Simulation summary

tetragonal Zr5Co in P4/mmm by HSE06 -> density of states within about 0.2 eV of the Fermi level 0.789 states/eV per atom
trigonal GaGe5 in P-3m1 by LDA -> formation energy 0.27 eV per atom
rhombohedral Al4BAs3Bi2 in R3m, constrained to the Al4BAs3Sb2 lattice by HSE06 -> calculated band gap 0.00 eV
monoclinic GaAl2N2Sb in P21, constrained to the GaAl2N2As lattice by AM05 -> calculated smallest direct gap 1.322 eV